Sb substituting for one Ti atom at a depth of 3.8 Å in Si/Ti-terminated Ti₅Si₃(0001); rev-vdW-DF2; Sb height above the topmost atoms of the clean surface: -3.75 Å; off-site displacement of Sb: 0.10 Å; minimum Sb–Ti interatomic distance: 2.59 Å; minimum Sb–Si interatomic distance: 2.74 Å; AIM atomic charge q_Sb: -0.38 e; maximum host-atom displacement: 0.19 Å